First-principles data

AuPd₄(0 0 1) surface (Immm, orthorhombic), slab thickness = 20.8 Å
functional: optPBE-vdW
mean density of states in a window of roughly ±0.2 eV centred on EF: 1.885 states/eV per atom

Pd₅MnMg₄(1 1 0) surface (P4/mmm, tetragonal), slab thickness = 8.5 Å
functional: HSE
remark: not the ground state
spin polarisation in the vicinity of the Fermi level: -5.07 %
max. atomic spin moment ms: 4.571 μB

NbTa₂SiC₄(112̄0) surface (P3m1, trigonal), slab thickness = 4.9 Å
functional: HSE
calculated bandgap energy: 0.00 eV

cubic perovskite CaCsH₃
functional: GGA-PBEsol
reciprocal of the direction-averaged inverse hole effective mass: 0.785 m_0
Voigt–Reuss–Hill shear modulus: 20.72 GPa
Young's modulus (Voigt–Reuss–Hill average): 48.82 GPa
elastic stiffness coefficient c11: 54.44 GPa
elastic stiffness coefficient c12: 10.66 GPa
elastic stiffness coefficient c44: 19.98 GPa

ScMoO2 (R-3m), (11-20) surface, 7.6 Å film
functional: MACE-MPA-0 (machine-learned potential)
surface energy per unit area: 0.84 J/m2

Mo₃Nb₅ (P4/mmm, tetragonal)
functional: r²SCAN
mean density of states in a window of roughly ±0.2 eV centred on EF: 0.816 states/eV per atom

PbCs₂Cl₂At₂ (I4/mmm, tetragonal), neutral antisite astatine on the chlorine sublattice (At_Cl), supercell size: 35 atoms
functional: GGA-PBEsol
calculated widest DOS gap near the Fermi level EF: 2.046 eV
calculated E_gap (HOMO-LUMO): 2.046 eV

Al₈Rh(1 1 0) surface (I4/mmm, tetragonal), slab thickness = 11.9 Å
functional: r²SCAN
mean density of states in a window of roughly ±0.2 eV centred on EF: 0.488 states/eV per atom